Calculated properties

a single In adatom on monolayer WSe2 / r²SCAN+rVV10 / minimum adatom–Se distance in the ground-state adsorption geometry: 2.97 Å / adsorption height at the most stable site, measured from the clean surface's topmost atom: 2.44 Å / Bader charge q in the most favorable site: 0.44 e / absolute Hirshfeld spin moment of the adatom at its most stable site: 0.33 Bohr magnetons